First-principles data

r²SCAN+rVV10 gives a shorted capacitor of polar (Pca21) ZrO2 (001) between Ti-ended TiN(111) electrodes (8 cation planes thick, rock-salt TiN strained to fit the film, abrupt single-domain model, polarization counted from cubic fluorite, with 1/2 O added for each outermost cation at its top interface, polarized away from the top interface, planes counted from the interface that the polarization points away from) (remark: not checked against measurements) an avg. cation Bader charge, cation plane no. 7 of 2.63 e and an avg. cation Bader charge, cation plane no. 8 of 1.90 e.